* Ba₃Nb₄O₁₅Pb₂ (P3m1, no. 156): HSE06 E_form -2.70 eV atom⁻¹
* HfPbSc (P4/nmm, no. 129): PET-MAD-S 1.6 (machine-learned potential) E_form -0.40 eV atom⁻¹
* CoGe₂Ir (P2₁, no. 4): rSCAN density of electronic states g(E) within roughly 0.2 eV on either side of the Fermi level 0.340 states/eV per atom
* CsLaSeTe (R3m, no. 160): HSE06 density 4.997 g/cm3, nearest-neighbor distance averaged over all atoms 3.267 Å, lattice parameter a 4.608 Å, lattice parameter c 25.93 Å, average nearest-neighbor distance at the 3-coordinate Se site 3.056 Å
* CsKCa2Bi2 (P4mm): PET-OMat-S (machine-learned potential) incompressibility 15 GPa
* In2B3As3Sb2 (Imm2): r2SCAN volume 20.9 Å3/atom
* CSbV₂ (P6₃/mmc, no. 194): HSE06 volume 13.3 Å3/atom
* Fe₃Ni₂ (P-3m1, no. 164): r2SCAN E_form 0.20 eV atom⁻¹